First-principles data

tetragonal Nb3MoCo12 (P4/mmm); r2SCAN (remark: doubtful: it includes the strain energy of another functional's geometry); formation energy: 0.04 eV/atom
monoclinic YNbO4 (P2_1/c); PET-OMat-S (machine-learned potential); shear modulus (Hill average): 79.75 GPa; Young's modulus (Hill average): 206.5 GPa
Mg3ZnO4 (R3m), +2% biaxial strain in the (0001) plane, other dimensions held; MACE-MPA-0 (machine-learned potential); energy relative to the unstrained cell: 8.881 meV/atom; mean in-plane stress, positive in tension: 6.915 GPa
NbP (I41md); SevenNet-0 (machine-learned potential); volume: 16.2 Å³/atom